Formula & Case & Method & Remark & Result \\
\hline
otherwise H-covered Si(110) & band of the rock of NH2 bonded to Si (one mode per cell) at the reacting site after the step NH3(g) → NH2* + H* (at two bonded surface atoms (bare Si and bare Si)), 1.3 nm² cell & rev-vdW-DF2 & the product may have lower forms & harmonic vibrational frequency 819 cm-1 \\
α-quartz silica & Al dopant on a Si site neighboring a C dopant on a Si site, charge 0, C1 symmetry, local vibrational mode: the 2nd highest of 2 & PBEsol at r2SCAN's lattice & its lab check passed, but had no case like this & harmonic frequency 1390 cm-1 \\